GaAu2AgTe4 in I-42m; r2SCAN+rVV10; permittivity at 633 nm (ε1): 2.4; permittivity at 633 nm (ε2): 2.3
Pd4ScSr2Ge3 in P-4m2; DFT-r2SCAN; permittivity at 633 nm (ε1): -5.5; permittivity at 633 nm (ε2): 11
Pt6Pd5Ti in Immm; DFT-r2SCAN; permittivity at 633 nm (ε1): -18; permittivity at 633 nm (ε2): 30
Y6Cu2Al in Immm; DFT-r2SCAN; permittivity at 633 nm (ε1): -5.5; permittivity at 633 nm (ε2): 15
Zr4NSe5 in C2/m; DFT-r2SCAN; permittivity at 633 nm (ε1): 11; permittivity at 633 nm (ε2): 16
AuMgSc2 in P4/mmm; DFT-r2SCAN; permittivity at 633 nm (ε1): -3.0; permittivity at 633 nm (ε2): 15
Al3ZnSc2 in Pmm2; DFT-r2SCAN; permittivity at 633 nm (ε1): 0.17; permittivity at 633 nm (ε2): 19
Pd3ScSr2As4 in P-4m2; DFT-r2SCAN; permittivity at 633 nm (ε1): 5.3; permittivity at 633 nm (ε2): 8.9
Rh5Gd in P6/mmm; DFT-r2SCAN; permittivity at 633 nm (ε1): -13; permittivity at 633 nm (ε2): 23
La2C2Te in C2/c; DFT-r2SCAN; permittivity at 633 nm (ε1): 3.0; permittivity at 633 nm (ε2): 8.8
NbBe12 in I4/mmm; DFT-r2SCAN; permittivity at 633 nm (ε1): -0.22; permittivity at 633 nm (ε2): 20
WC-type TaN; DFT-r2SCAN; permittivity at 633 nm (ε1): 18; permittivity at 633 nm (ε2): 9.1
Zn3Ag4Sc2 in Fmmm; DFT-r2SCAN; permittivity at 633 nm (ε1): -5.3; permittivity at 633 nm (ε2): 14
Cu5Mo in P4/mmm; DFT-r2SCAN; permittivity at 633 nm (ε1): -14; permittivity at 633 nm (ε2): 18
Sr2HfZrAs4 in P2/m; DFT-r2SCAN; permittivity at 633 nm (ε1): 3.2; permittivity at 633 nm (ε2): 14
CrMoNb2 in Imma; DFT-r2SCAN; permittivity at 633 nm (ε1): 0.05; permittivity at 633 nm (ε2): 30